First-principles data

MgNbRuIr in F-43m by r2SCAN => solar absorptance αs (opaque) 43 %, light transmittance τv of a 10 nm layer 17 %, mean imaginary dielectric constant ε₂ due to interband transitions at wavelengths of 800 to 2500 nm 32
hexagonal ScAuGe in P-62m, no. 189 by r2SCAN => solar absorptance αs (opaque) 48 %, light transmittance τv of a 10 nm layer 21 %, spectral extent of optical hyperbolicity 0.00 eV, mean imaginary dielectric constant ε₂ due to interband transitions at wavelengths of 800 to 2500 nm 27
orthorhombic Ga4BiAs3 in Amm2, no. 38 by r2SCAN+rVV10 => solar absorptance αs (opaque) 61 %, light transmittance τv of a 10 nm layer 32 %, spectral extent of optical hyperbolicity 0.00 eV, mean imaginary dielectric constant ε₂ due to interband transitions at wavelengths of 800 to 2500 nm 2.6
orthorhombic MgMnB4 in Cmmm, no. 65 by r2SCAN => solar absorptance αs (opaque) 53 %, light transmittance τv of a 10 nm layer 22 %, spectral extent of optical hyperbolicity 0.00 eV, mean imaginary dielectric constant ε₂ due to interband transitions at wavelengths of 800 to 2500 nm 14
TbAuGe in P63mc by r2SCAN => solar absorptance αs (opaque) 46 %, light transmittance τv of a 10 nm layer 11 %, spectral extent of optical hyperbolicity 0.00 eV, mean imaginary dielectric constant ε₂ due to interband transitions at wavelengths of 800 to 2500 nm 13
tetragonal Cu3NbO4 in I-42m, no. 121 by r2SCAN => solar absorptance αs (opaque) 72 %, light transmittance τv of a 10 nm layer 51 %, spectral extent of optical hyperbolicity 0.00 eV, mean imaginary dielectric constant ε₂ due to interband transitions at wavelengths of 800 to 2500 nm 0.86
rhombohedral ordered Ga0.5Al0.5Bi in R3m, no. 160 by r2SCAN+rVV10 => solar absorptance αs (opaque) 56 %, light transmittance τv of a 10 nm layer 33 %, spectral extent of optical hyperbolicity 0.00 eV, mean imaginary dielectric constant ε₂ due to interband transitions at wavelengths of 800 to 2500 nm 9.8
orthorhombic BaInSn in Imm2, no. 44 by r2SCAN => solar absorptance αs (opaque) 48 %, light transmittance τv of a 10 nm layer 22 %, spectral extent of optical hyperbolicity 0.00 eV, mean imaginary dielectric constant ε₂ due to interband transitions at wavelengths of 800 to 2500 nm 23